MgCdBr4, sheet by GGA-PBEsol → ionization energy 7.1 eV
Ge$_{2}$In$_{2}$S$_{5}$, ultrathin sheet by r²SCAN → ionization energy 6.1 eV
molybdenum diselenide (MoSe$_{2}$), ultrathin sheet by MS2 → ionization energy 5.5 eV
NiBr2, sheet by r²SCAN → ionization energy 6.7 eV
tungsten dioxide (WO$_{2}$), ultrathin sheet by GGA-PBE → ionization energy 6.4 eV
ordered HfNI$_{0.5}$Br$_{0.5}$, ultrathin sheet by HSE06@PBE (remark: doubtful) → ionization energy 5.9 eV
tungsten diselenide (WSe$_{2}$), ultrathin sheet by r²SCAN → ionization energy 5.3 eV
ordered Mo$_{0.5}$W$_{0.5}$Te$_{2}$, ultrathin sheet, +1.5% biaxial strain in its plane by DFT-LDA → ionization energy 5.1 eV
arsenic trisulfide (As$_{2}$S$_{3}$), ultrathin sheet, on the lattice of As2Se3 by HSE06@PBE → ionization energy 5.9 eV
CrPSe4, sheet, +1.2% biaxial strain in its plane by GGA-PBEsol → ionization energy 5.3 eV
Bi2Te2Se, sheet, +1.6% biaxial strain in its plane by SCAN → ionization energy 5.6 eV
Hf2SnS3Se3, sheet, -1.5% biaxial strain in its plane by GGA-PBE → ionization energy 5.8 eV